{"compound": "monoclinic Al₇BN₈", "space_group": "Cm, monoclinic", "system": "N-site Si, ordered alloy, 2a site coordinated by 1 B and 3 Al at an average distance of 1.83 Å", "method": "DD-RSH-CAM", "distance between Si and its nearest neighbor B in the 0 charge state [Å]": 1.94, "Si off-site displacement, q = 0 [Å]": 0.07, "distance between Si and its nearest neighbor B in the -1 charge state [Å]": 1.96, "Si off-site displacement, q = -1 [Å]": 0.02}